DFT (r2SCAN) gives tetragonal BaFe2P2 [I4/mmm] a d ln μ/d ln V of the magnetic moment μ of 1.02 and a modulus of hydrostatic compression of 62.9 GPa.
DFT (r2SCAN) predicts that tetragonal Ca2LaInO [P4/mmm] has a plasma energy of 1.00 eV, an RMS Fermi velocity of 2.49 ×10⁵ m/s, a ρ·λ of 145 ×10⁻¹⁶ Ω m², a plasma frequency along the direction where it is lowest of 0.59 eV, a max. plasma freq. of 1.15 eV and an electrical resistivity times electron mean free path (ρ·λ) for transport along the best axis of 117 ×10⁻¹⁶ Ω m².
DFT (r2SCAN) predicts that cubic YZrRuIr [F-43m] has a CIELAB lightness of 74, a CIELAB a* of 3, a yellowness (b*) of 8 and a metric chroma C*_ab of 9.
DFT (r2SCAN) predicts that NbAuZn4 [P6/mmm] has an average partial charge on niobium by Bader partitioning of 0.96 e, an average partial charge on gold by Bader partitioning of -0.82 e and an average partial charge on zinc by Bader partitioning of -0.03 e.